hydrogen in-diffusion at the stepped Ir(211) surface, 1.4 H/nm², most stable subsurface site at depth ≤ 2.15 Å → most stable site at depth 2.15–4.3 Å, no tunneling correction
functional: r2SCAN+rVV10 + harmonic transition-state theory on rescaled rev-vdW-DF2 geometries and vibrations
log10 of the rate constant in s⁻¹ (200 °C): 6.3
log10 of the rate constant in s⁻¹ (300 °C): 7.5
log10 of the rate constant in s⁻¹ (400 °C): 8.3

α-aluminum(III) oxide in R-3c, vacancy–C complex (V$_{\mathrm{O}}$–C$_{\mathrm{O}}$), charge +1, spin 1/2, about C1 symmetry, nucleus: O with 4 Al at 1.81 to 2.06 Å, 2.55 Å from the atom with the most spin
functional: r2SCAN on HSE06 geometries
remark: in a test radical the isotropic part was over 25% off the all-electron value
isotropic ¹⁷O hyperfine coupling a: -16.8 MHz
axial ¹⁷O hyperfine coupling b (A∥ = a + 2b): -4.60 MHz

amorphous ternary oxide containing indium and zinc in a mole ratio of 1 to 1, O atom (of a hydroxyl; neighbours Zn at 2.01 Å (which has 4 O), In at 2.15 Å (5 O), In at 2.23 Å (7 O); H at 0.997 Å; 1.0 Å from the defect) at interstitial H (charge -1; as a hydroxyl; nearest metals Zn at 2.4 Å, Zn at 2.5 Å, In at 2.5 Å, In at 2.6 Å and In at 2.7 Å)
functional: r2SCAN meta-GGA
remark: not checked against measurements; a learned potential made the glass; it may ionize in a larger cell; metals trap two of the electrons, and in HSE06 such forms are almost never as stable as charge +1; includes a lasting rearrangement of the glass; without the cell's charged background, about 0.2 eV higher per unit of positive charge; with the core hole its sign may differ
initial-state O 1s binding-energy shift (relative to its element's mean in the defect-free film): 0.64 eV
initial-state O 1s binding-energy shift (relative to the same atom without the defect): 0.56 eV

the aqueous cleavage of the B-O bond of B(OH)2-OB(OH)2 (a cluster model of B2O3) by HF, 3 further explicit waters, etchant at 1 mol/L, associative path
functional: ωB97M-V/SMD//B3LYP-D4
remark: this method missed its lab check
Gibbs energy barrier at 25 °C (largest rise from the reactants or any minimum reached first): 49.0 kJ/mol
log10 of the Eyring rate per bond in s⁻¹ (25 °C, 1 mol/L of etchant): 4.2
log10 of the second-order Eyring rate constant per bond in L mol⁻¹ s⁻¹ (25 °C, dilute limit): 4.2

amorphous InGaZnO$_4$ with an OH coverage of 6.9 nm⁻², etch step HBr(g) → Br (on 1 Ga) + H (on 1 O) (HBr splitting its H-Br bond, starting over Zn and O), in-plane supercell area: 1.16 nm2
functional: r2SCAN+rVV10
remark: not checked against measurements; one patch of a glass that a learned potential made; other bonds change too; the surface is metastable, as it has a lower form
energy of the same dissociation (from the separated reactants to its lowest product found, which may be bonded otherwise than in the equation): -1.92 eV

gaseous Mo(CO)5(OH2), name: aquapentacarbonylmolybdenum
functional: binary-encounter-Bethe (BEB) theory on Hartree-Fock orbitals with an ωB97M-V threshold
remark: not checked against measurements; its ionization threshold is unsure; Hartree-Fock's electronic state may differ from DFT's
peak total electron-impact ionization cross section: 20.9 Å²
electron energy at the peak of the ionization cross section: 89 eV

H segregant at the O-terminated Mo(110)/SiO$_2$(0001) coincidence interface (SiO$_2$ as α-quartz), A = 1.19 nm² per solute, coincidence lattice of 17:6 surface meshes, azimuthal rotation 4.7°, SiO$_2$ strained by -0.9% and -4.3%
functional: RPBE
remark: not checked against measurements; an idealized interface, with no sites tried inside the SiO2; the partner has distorted
segregation energy from an interstitial site in bulk Mo (negative if bound) (most stable site): -0.97 eV

O$_3$ adsorbate on a clean NiSi(010) substrate, space group Pnma (No. 62, standard setting), b shortest, adsorbed as the whole molecule, 0.89 per square nanometre
functional: r2SCAN+rVV10
remark: the thin slab distorts; the surface is metastable, as it has a lower form; at best metastable, as a reacted form is lower in r2SCAN+rVV10
net Bader charge on the adsorbate: -1.72 e
work function change on adsorption: 0.42 eV

gas-phase protolysis RuCp2 + CH3OH → Ru(CH3O)Cp + CpH
functional: transition-state theory with Eckart tunneling on PBE0-D3(BJ)//ωB97X-D3(BJ)
remark: the same calculation in ωB97M-V missed its lab check on rates
log10 of the rate constant in cm³ molecule⁻¹ s⁻¹ (100 °C, high-pressure limit): -42.0
log10 of the rate constant in cm³ molecule⁻¹ s⁻¹ (200 °C, high-pressure limit): -34.9
log10 of the rate constant in cm³ molecule⁻¹ s⁻¹ (300 °C, high-pressure limit): -30.9
log10 of the rate constant in cm³ molecule⁻¹ s⁻¹ (400 °C, high-pressure limit): -28.2

one Y atom on free-standing monolayer 1H-MoS2 with one Mo vacancy
functional: rev-vdW-DF2 on r2SCAN+rVV10 geometries
remark: the same calculation in r2SCAN+rVV10 missed its lab check
binding energy (at its deepest site, against the free atom, positive if bound): 10.27 eV
energy relative to the free atom (at the transition state for passing through): -6.81 eV
energy relative to an adatom on the pristine sheet (at its deepest site): -7.74 eV
energy relative to an adatom on the pristine sheet (at the transition state for passing through): -4.28 eV

beta-trisilicon tetranitride in P6$_3$/m, Rh-on-Si substitution (Rh$_{\mathrm{Si}}$), spin state with total moment 1 μB for defect charge 0 and 2 μB for defect charge -1
functional: HISS
remark: the carrier changes its orbital on the way; from an extrapolated curve; such barriers missed their lab check, and real ones can be far lower
classical capture barrier from the configuration-coordinate curves (hole capture at charge -1): 0.82 eV

alpha-quartz silicon(IV) oxide, Ag-on-Si substitution (Ag$_{\mathrm{Si}}$), lowest-energy configuration for each charge state
functional: r2SCAN meta-GGA
remark: not checked against measurements
transition level above valence band (-1/-2): 3.81 eV

Hf$_{0.5}$Zr$_{0.5}$O$_2$ (Pca2₁), ε = 0% (biaxial), (111) film, Hf$_{16}$Zr$_{16}$O$_{64}$ SQS supercell, uniform P reversal, oxygen moving across the cation planes via a Pbcm structure
functional: HSE06 on r2SCAN+rVV10 geometries
remark: not checked against measurements
switching barrier: 182.9 meV per formula unit

Co_3 cluster adsorbed on Co(0001), lowest-lying isomer found, unreacted with the support
functional: r2SCAN+rVV10
remark: this method missed its lab check
binding energy per atom against isolated adatoms (positive if bound): 0.21 eV
energy to detach one atom as an isolated adatom: 0.50 eV
binding energy per atom against free atoms (positive if bound): 4.16 eV

substrate-free HfO$_2$ film 6 cation layers thick, cut parallel to the (-111) plane of the monoclinic P21/c crystal, clean film with 2 La on the Hf sublattice and 1 O vacancy per cell (A = 44 Å²), La in the center layers
functional: r2SCAN on r2SCAN+rVV10 geometries
remark: not checked against measurements
solution energy (taking up hexagonal La2O3 and giving off monoclinic HfO2): 1.123 eV per La
magnitude of the change on doping in the vacuum-level step: 0.36 eV

gaseous GeH3I⁺, doublet, cation of: iodogermane
functional: ωB97X-D3(BJ)
Ge-H distance (center to ligand): 1.516 Å
Ge-I distance: 2.638 Å
smallest H-Ge-H angle: 117 degrees
largest H-Ge-H angle: 118 degrees
smallest H-Ge-I angle: 96 degrees
largest H-Ge-I angle: 101 degrees